First-principles data

Crystal  System  Method  Remark  Vacuum level at the polarization's positive face minus that at its negative face [eV]
a free-standing (011) film of 10 cation layers cut from polar orthorhombic (Pca21) ZrO2  polar axis c, bare  r2SCAN on r2SCAN+rVV10 geometries  not checked against measurements; it may have no barrier to the lower form; only metastable  -1.92
freestanding Hf0.5Zr0.5O2 membrane with (101) faces and 12 cation layers, derived from the polar oIII polymorph (Pca2_1)  c-axis polarization, plane-by-plane Hf/Zr alternation, 1×2 surface supercell, 1 extra O²⁻ on the positive surface and as many missing from the negative surface per 74 Å²  r2SCAN on r2SCAN+rVV10 geometries  not checked against measurements  0.66
(0001) slab in vacuum with 10 cation layers cleaved from bulk wurtzite ZnO (space group P6_3mc)  (2×2) surface cell, OH⁻ on the positive face and H⁺ on the negative face, 2 of each added per 36 Å²  PBEsol on r2SCAN+rVV10 geometries  not checked against measurements; sensitive to the arrangement of H  -0.05